When wurtzite Al₀.₆₇Sc₀.₃₃N doped with 4.17% Lu on the cation sites (fully relaxed, single Al₃₀Sc₁₆Lu₂N₄₈ SQS, single domain) is calculated with DFT (LDA) (remark: not checked against measurements), the piezoelectric modulus e33 is 3.01 C/m², the piezoelectric modulus e31 is -0.84 C/m², the piezoelectric modulus e15 is -0.24 C/m² and the e31,f piezoelectric coefficient of a substrate-clamped film is -3.32 C/m². When vacancy-compensated Y-doped Pca2₁ ZrO₂, Y on 6.25% of cation sites and vacancies on 1.56% of O sites ((001) film, -3% biaxial strain, Zr₃₀Y₂O₆₃ SQS cell, single domain, axis 1 = long axis, axis 3 ∥ P (fluorite reference)) is calculated with DFT (LDA) (remark: not checked against measurements; functionals disagree widely), the piezoelectric modulus e33 is -0.87 C/m². When wurtzite GaN with Mg on 8.33% of the cation sites and Hf on 8.33% of the cation sites (stress-free, one quasi-random Ga40Mg4Hf4N48 cell, single domain) is calculated with DFT-PBEsol (remark: not checked against measurements), the piezoelectric modulus e33 is 1.23 C/m², the piezoelectric modulus e31 is -0.49 C/m², the piezoelectric modulus e15 is -0.29 C/m² and the e31,f piezoelectric coefficient of a substrate-clamped film is -0.90 C/m². We ran DFT-r2SCAN on wurtzite ZnO co-doped with Li (4.17% of cation sites) and Sc (4.17% of cation sites) (fully relaxed, single Zn₄₄Li₂Sc₂O₄₈ SQS, single domain) (remark: not checked against measurements) and found that its piezoelectric modulus e33 is 1.33 C/m², its piezoelectric modulus e31 is -0.63 C/m², its piezoelectric modulus e15 is -0.47 C/m² and its e31,f piezoelectric coefficient of a substrate-clamped film is -1.34 C/m².